| Crystal | System | Functional | Remark | Ga 1s binding energy shift in the initial-state approximation, relative to the Ga mean in the pristine film [eV] | Initial-state Ga 1s core-level binding energy shift relative to the same atom in the defect-free structure [eV] |
|---|---|---|---|---|---|
| low-density amorphous InGaZnO4 (5.53 g/cm³) | Ga atom (bonded to 4 O; 3.17 Å from the defect) at interstitial H (charge -1; as H on metal; nearest metals In at 1.9 Å, In at 2.3 Å, Ga at 3.2 Å, In at 3.2 Å and In at 3.3 Å) | r2SCAN meta-GGA | not checked against measurements; a learned potential made the glass; usually not the lowest form at this charge; without the cell's charged background, about 0.2 eV higher per unit of positive charge; with the core hole its sign may differ | 0.06 | -0.18 |
| amorphous In-Ga-Zn-O (In:Ga:Zn = 10:1:1) | Ga atom (bonded to 4 O; 2.62 Å from the defect) at interstitial H (charge +1; as a hydroxyl; nearest metals Zn at 2.4 Å, In at 2.6 Å, Ga at 2.6 Å, In at 2.7 Å and In at 2.8 Å) | r2SCAN meta-GGA | not checked against measurements; a learned potential made the glass; without the cell's charged background, about 0.2 eV higher per unit of positive charge; with the core hole its sign may differ | 0.05 | 0.17 |
| amorphous In-Ga-O with In:Ga = 1:5 | Ga atom (bonded to 5 O; to 6 O without the defect; 3.44 Å from the defect) at interstitial H (charge -1; as H on metal; nearest metals Ga at 1.6 Å, Ga at 2.0 Å, Ga at 2.4 Å, In at 3.1 Å and Ga at 3.2 Å) | r2SCAN meta-GGA | not checked against measurements; a learned potential made the glass; usually not the lowest form at this charge; without the cell's charged background, about 0.2 eV higher per unit of positive charge; with the core hole its sign may differ | -0.13 | 0.09 |
| amorphous Ga-Zn-O with Ga:Zn = 2:1 | Ga atom (bonded to 4 O; 3.75 Å from the defect) at interstitial H (charge -1; as a hydroxyl; nearest metals Zn at 2.4 Å, Zn at 2.5 Å, Zn at 2.6 Å, Zn at 2.8 Å and Ga at 2.8 Å) | r2SCAN meta-GGA | not checked against measurements; a learned potential made the glass; metals trap two of the electrons, and in HSE06 such forms are almost never as stable as charge +1; includes a lasting rearrangement of the glass; without the cell's charged background, about 0.2 eV higher per unit of positive charge; with the core hole its sign may differ | 0.09 | 0.06 |